Computed values

DFT-r2SCAN predicts that the (31-1) surface of Ag3IO6 [C2/m] has a surface energy of 0.63 J/m2. DFT-r2SCAN gives the (01-12) surface of Al2O6Sr3 [R-3c] a surface energy of 1.21 J/m2. DFT-PBEsol gives the (211) surface of MoSiTc2 [P4/mmm] a surface energy of 2.72 J/m2. DFT-r2SCAN gives the (010) surface of AuRa [Cmcm] a surface energy of 0.33 J/m2. r2SCAN+U+rVV10 predicts that the (10-1) surface of F6Na2OW [Cm] has a surface energy of 0.30 J/m2. r2SCAN+U predicts that the (110) surface of MgVO2 [P4/mmm] has a surface energy of 1.21 J/m2. DFT-r2SCAN gives the (310) surface of Bi2O6S [C2/c] a surface energy of 0.50 J/m2. DFT-r2SCAN gives the (110) surface of Mg4Se3S [P-43m] a surface energy of 0.57 J/m2.